First-principles data

When trigonal LaAlSi2 [#164] is calculated with r2SCAN meta-GGA, the ΔHf is -0.56 eV/atom.